compound	space group	functional	remark	bulk modulus [GPa]
Ni1 Sc2 Zn1	Amm2	SevenNet-l3i5 (machine-learned potential)	-	65
Al1 Pt6 Ti1	P4/mmm	DFT-HSE06	-	255
Ca3PIBr2	P4/mmm	DFT-HSE06	-	36
Ge1 Hf2 Si1	Pmn21	DFT-PBEsol	-	150
Bi1 Mn4 Pd4 Sb3	P-43m	DFT-r2SCAN	-	100
O9 Pb3 Sn1 Zr2	P3m1	DFT-PBEsol	-	133
AuCuInGaTe2Se2	P1	PET-OMat-S (machine-learned potential)	-	48
Au4 Br1 I3 S4	P1	PET-MAD-S 1.6+D3(BJ) (machine-learned potential)	-	23
MgRuGa	Pmmm	vdW-DF-C09	-	106
Ag1 Ba4 Zn1	P4/mmm	DFT-HSE06	-	15
Bi1 K2 S4 Y1	P2/m	HISS+SOC	-	46
BaPtF6	R-3m	optPBE-vdW	-	55
Ru2 Sc3 Tl1	P4/mmm	SG4	-	113
N1 V1 W1	P31m	DFT-PBEsol	-	321
Mo1 Zn6 Zr1	P4/mmm	DFT-PBEsol	-	118
Li3 Ta1 Te4	P-43m	PET-OMat-S (machine-learned potential)	-	8
Hg6S2SeTe3	P3m1	Stillinger-Weber (force field)	-	49
Ge1 O5 Sc2	Cmc21	rigid-ion Morse (force field)	doubtful: the cell is unstable against strain in DFT	162
CdAs2PbO6	R3	DFT-PBEsol	-	33
ZrRhPdAg	Pmmm	PET-OMat-S (machine-learned potential)	-	161
Na2CdGeSe4	I-42m	DFT-PBEsol	-	29
Bi1 Li2 Sc1 Te4	P2/m	DFT-PBEsol	-	36
Cu3 Ir1	Pmmm	DFT-HSE06	-	173
Mo1 Nb2 Ta1 W2	Cmmm	SG4	-	250
C1 N2 Ti3	Cm	PET-OMAD-S (machine-learned potential)	-	241
Al2 Ni1 Pt3 Y2	P3m1	PET-OMat-S (machine-learned potential)	-	113
Fe5 Pb1	P-3m1	DFT-HSE06	-	102
Nb3 W2	I4/mmm	DFT-HSE06	-	233
Pt4S3Se5	P3m1	rVV10	-	53
Al1 F6 Sc1	R-3	PET-MAD-S 1.6 (machine-learned potential)	-	25
In1 Re1	P6/mmm	HISS	-	181
Hf2 Ni1 W1	P4/mmm	SevenNet-l3i5 (machine-learned potential)	-	165